Computed values

Co3FePd3 (space group Imm2, #44) / EAM (force field) / bulk modulus K: 182 GPa
Ge2LaMnTi (space group I-4m2, #119) / MACE-MPA-0 (machine-learned potential) / bulk modulus K: 85 GPa